Computed values

* methylated amorphous SiO$_{2}$ with 2.8 Si-CH$_{3}$/nm² and 1.4 OH/nm² (model of SiOCH), reaction O-H* + Ru(acac)2(CO)2 → O-Ru(acac)(CO)2* + Hacac (Ru(acac)2(CO)2 = bis(acetylacetonato)dicarbonylruthenium), 1.45 nm² surface unit cell: r2SCAN+rVV10 (remark: one patch of a glass that a learned potential made; the slab may have a lower form) final-state (FS) bond length of the new Ru–O bond 1.99 Å